Task: estimate the PET-OMAD-S (machine-learned potential) result for orthorhombic As<sub>4</sub>BGa<sub>4</sub>P (Imm2, #44) (+2% biaxial strain in the (100) plane).
Answer: mean atomic volume 20.7 Å³/atom